Computed values

Formula; Space group; Case; Functional; Remark; Result
Mn-Pd compound Mn3Pd4; C2/m; -; PET-OMat-S (machine-learned potential); not the ground state; lowest zone-center optical phonon frequency (negative if imaginary) 93.23 cm-1
SrZnSi2O6; R-3; using the SrZnC2O6 cell parameters; DFT-PBEsol; -; conduction-band effective mass 0.42 m0